Task: estimate the DFT (r2SCAN) result for CuAsTe in Pnma, #62.
Answer: Cu phonon band center 140 1/cm, As phonon band center 154 1/cm and Te phonon band center 118 1/cm

Q: What does r2SCAN+U give for CoGaAlO₄ in P4₁, #76?
A: The Co phonon band center is 235 1/cm, the Ga phonon band center is 250 1/cm, the Al phonon band center is 418 1/cm and the O phonon band center is 496 1/cm.

Q: What does DFT (r2SCAN) give for HfZrO₄ (HZO) in I4₁/a, #88?
A: The Hf phonon band center is 146 1/cm, the Zr phonon band center is 217 1/cm and the O phonon band center is 453 1/cm.

Task: estimate the DFT (r2SCAN) result for Ti₂S in Pnnm, #58.
Answer: Ti phonon band center 240 1/cm and S phonon band center 311 1/cm